orthorhombic perovskite TiBaO3, uniaxial strain ∥ [100]: +1.5% by rigid-ion Morse (force field) (remark: doubtful) → strain-induced change in total energy 1.161 meV atom⁻¹, uniaxial stress σ (positive in tension) 1.898 GPa
ordered InP0.5As0.5 [Pm, no. 6], +1% (001) biaxial strain, out-of-plane dimension fixed by SevenNet-l3i5 (machine-learned potential) → strain-induced change in total energy 2.121 meV atom⁻¹, ⟨σ∥⟩ (tension positive) 1.181 GPa
Ga3InN3Sb [P3m1, no. 156], -0.5% (0001) biaxial strain by GFN1-xTB (tight binding) → strain-induced change in total energy 0.387 meV atom⁻¹, ⟨σ∥⟩ (tension positive) -1.033 GPa
Al2NaKTe4 [I422, no. 97], uniaxial strain ∥ [001]: +1.5% by vdW-DF-cx → strain-induced change in total energy 1.555 meV atom⁻¹, uniaxial stress σ (positive in tension) 1.066 GPa
SnAg2Au3 [C2/m, no. 12], +1.2% (001) biaxial strain by LDA (remark: doubtful) → strain-induced change in total energy 4.246 meV atom⁻¹
LiBSe2 [P3m1, no. 156], +1.5% (0001) biaxial strain by MACE-MPA-0 (machine-learned potential) → strain-induced change in total energy 2.173 meV atom⁻¹, ⟨σ∥⟩ (tension positive) 1.200 GPa
SiO2 [P6222, no. 180], uniaxial strain ∥ [1-100]: -2.4% by Vashishta (force field) → strain-induced change in total energy 1.651 meV atom⁻¹, uniaxial stress σ (positive in tension) -1.608 GPa
NiPtFe6 [P4/mmm, no. 123], +1% (001) biaxial strain by PET-OMat-S (machine-learned potential) (remark: doubtful: it relaxed to a cell whose proportions differ from the given one's by over 8%) → strain-induced change in total energy 0.347 meV atom⁻¹, ⟨σ∥⟩ (tension positive) 0.373 GPa